Computed values

- Cr₂MnRu [No. 99]: r2SCAN density of electronic states at εF 0.33 per eV per atom